Calculated properties

Mo_{Nb}[0] in rhombohedral NbMoAl10 [R-3] (48-atom cell, from the pure elements) was studied in rVV10 (remark: doubtful: it includes the strain energy of another functional's geometry), where its formation energy equals -0.06 eV.
Within DFT-PBE, cubic AuLiZn2 [Fm-3m] is found to have an a-axis length of 6.217 angstrom.
Within MS2, FeAl [Pm-3m] is found to have a net magnetization of 0.28 μB/atom.
Na3LiC2O6 [Cm] was studied in DFT-r2SCAN (remark: doubtful: it includes the strain energy of another functional's geometry), where its ΔE_mix vs. C2/m Na2CO3 and C2/m Li2CO3 equals 26.74 meV/atom.
Within DFT-r2SCAN, B_{C} in triclinic Hf2CN [P-1] (1 in 8) is found to have a density of electronic states g(E) within roughly 0.4 eV on either side of the Fermi level of 0.206 states/eV per atom.
The (0001) facet of dhcp copper (10.4 Å film) was studied in MS2 (remark: doubtful), where its density of electronic states g(E) within roughly 0.2 eV on either side of the Fermi level equals 0.330 states/eV per atom.
Within DFT-r2SCAN, a neutral N vacancy in WN [P63mc] (36-atom cell, W-rich) (remark: doubtful: it includes the strain energy of another functional's geometry) is found to have a formation energy of 1.27 eV.
Within DFT-PBEsol, Ge_{i}[0] in trigonal ordered Ge0.375Si0.625 [P3m1] (32-atom cell, Ge-rich) (remark: doubtful) is found to have a formation energy of 2.60 eV.
When In0.5Al0.5N (alloy, wurtzite, P63mc) is measured, the optical gap is 2.56 eV (film, sputtered on sapphire, degenerate n-type 10^20-10^21 cm-3, Burstein-Moss shifted). Within GW (G0W0 from PBE), orthorhombic ordered In0.5Al0.5N [Pmc2_1] is found to have a computed electronic band gap of 2.55 eV.
Within WC, the (110) facet of L21 AuAgZn2 (4.4 Å film) is found to have a WF of 4.53 eV.
Within DFT-r2SCAN, the (010) facet of orthorhombic PdNiGe2 [Pmc2_1] (6.0 Å film) is found to have a surface energy per unit area of 1.54 J m⁻².
Within vdW-DF-cx, N_{i}[0] in body-centered cubic molybdenum (32-atom cell) is found to have a density of electronic states g(E) within roughly 0.4 eV on either side of the Fermi level of 0.693 states/eV per atom.